Computed values

## Sc2Ir5B3 [P4/mbm], spin polarization neglected
r²SCAN results
mean atomic volume: 12.4 Å^3/atom

## CrTiTe4 [C2/m]
r2SCAN+rVV10 results
mean atomic volume: 26.8 Å^3/atom

## GaAsSe3 [Cmc2_1]
r2SCAN+rVV10 results
mean atomic volume: 24.6 Å^3/atom

## Pd2PbBi [Cm]
r²SCAN results
mean atomic volume: 21.2 Å^3/atom

## Y24Al7RuO48 [Cm]
r²SCAN results
mean atomic volume: 13.1 Å^3/atom

## (NO2)AsF6 [C2/m]
r2SCAN+rVV10 results
mean atomic volume: 12.0 Å^3/atom

## Ho2Au3Al4Si2 [Cmmm]
r²SCAN results
mean atomic volume: 18.8 Å^3/atom

## Y2Pt7Al12 [P-6]
r²SCAN results
mean atomic volume: 16.7 Å^3/atom

## NaCa2GeO4F [P1]
HSE results
mean atomic volume: 14.1 Å^3/atom

## Pr7GaNb8O32 [C2]
r²SCAN results
mean atomic volume: 13.3 Å^3/atom

## Co2Ir [Cm]
r²SCAN results
mean atomic volume: 12.2 Å^3/atom

## Ag5InSn [P2_1/m]
r²SCAN results
mean atomic volume: 18.9 Å^3/atom

## ordered Cd0.25Zn0.75S [I-42m]
HSE results
mean atomic volume: 21.2 Å^3/atom

## ScHf5N5 [C2/m]
LDA results
mean atomic volume: 12.0 Å^3/atom

## Mn16TiSi15O48 [P1]
r2SCAN+U results
mean atomic volume: 11.5 Å^3/atom

## Sr2H2Te [P-3m1]
HSE results
mean atomic volume: 25.4 Å^3/atom